{"compound": "bare (111)-oriented aluminum surface", "system": "Ti atom (bonded to 4 N, and to 2 Al of the surface) of intact adsorbed Ti(NMe2)4, adsorbed at an areal density of 0.91/nm²", "method": "r2SCAN+rVV10", "remark": "partly dissociated, with a bond stretched by over 18%", "shortest bond length Ti-N [Å]": 1.91, "longest bond length Ti-N [Å]": 2.29, "shortest bond length Ti-Al (to the surface) [Å]": 3.11, "longest bond length Ti-Al (to the surface) [Å]": 3.12, "height above the adsorbate-free surface's top heavy atom [Å]": 2.9}
{"compound": "bare (100)-oriented copper surface", "system": "Ti atom (in C6H18N3Ti; bonded to 3 N, and to 3 Cu of the surface) of the adsorbed product of the step Ti(NMe2)4 → Ti(NMe2)3* + NMe2*, adsorbed at an areal density of 0.99/nm²", "method": "r2SCAN+rVV10", "remark": "the product may have lower forms", "shortest bond length Ti-N [Å]": 1.90, "longest bond length Ti-N [Å]": 1.99, "shortest bond length Ti-Cu (to the surface) [Å]": 2.71, "longest bond length Ti-Cu (to the surface) [Å]": 3.10, "height above the adsorbate-free surface's top heavy atom [Å]": 2.3}